| crystal | case | theory | highest occupied level of the slab (before the step, relative to vacuum) [eV] | lowest unoccupied level of the slab (before the step, relative to vacuum) [eV] | highest occupied level of the slab (after the step, with any gaseous product gone, relative to vacuum) [eV] | lowest unoccupied level of the slab (after the step, with any gaseous product gone, relative to vacuum) [eV] |
|---|---|---|---|---|---|---|
| SiO₂(101) (α-cristobalite, 4.9 Cl/nm²) | etch step (*O)SiCl3 + Cl2(g) → *OCl + SiCl4(g) (Cl2 breaking the last Si-O back bond; once the site has reacted with 2 HCl), 1.63 nm² slab model | r²SCAN+rVV10 | -8.26 | -1.70 | -7.92 | -3.87 |